Simulation summary

rhombohedral SrZnO₂ (R-3m, #166) by GGA-PBEsol → electron effective mass 0.52 mₑ
monoclinic Li₅VO₅ (C2/m, #12) by PET-OMAD-S+D3(BJ) (machine-learned potential) → lowest optical phonon frequency at Γ (imaginary shown as negative) -373.9 cm-1
cubic ZnTe (F-43m, #216), +2.25% shear strain between [110] and [001] by OFR2 → calculated energy gap 1.5 eV; vs experimental value: unstrained ZnTe (sphalerite, F-43m): band gap = 2.25 eV (at Γ)
tetragonal LaNi₂P₂ (I4/mmm, #139), on the lattice of ZrNi2P2 by r²SCAN (remark: without LO-TO splitting) → ω_max(Γ) 425 cm-1
triclinic InGaSe₂ (P-1, #2) by GGA-PBEsol → formation energy per atom -0.5 eV atom⁻¹
rhombohedral Au₂InCuSb₂ (R3m, #160) by HSE06 → calculated energy gap 0.0 eV
tetragonal Mn₂InGa (P4/mmm, #123) by HSE06 (remark: without LO-TO splitting) → ω_max(Γ) 191 cm-1
MgCr2SnO6 (R3), on the lattice of MnCr2SnO6 by AM05 → magnetization M 0.6 μB per atom